Calculated properties

- Sc$_3$Te$_4$ [#65]: r2SCAN+rVV10 elastic stiffness constant C$_{11}$ 86.8 GPa, elastic stiffness constant C$_{12}$ 19.5 GPa, elastic stiffness constant C$_{13}$ 42.1 GPa, elastic stiffness constant C$_{22}$ 134 GPa, elastic stiffness constant C$_{23}$ 17.0 GPa, elastic stiffness constant C$_{33}$ 99.1 GPa
- Sc$_4$AsTe$_2$S [#10]: r2SCAN meta-GGA average Sc Bader charge 1.58 e, average As Bader charge -1.94 e, average Te Bader charge -1.33 e, average S Bader charge -1.73 e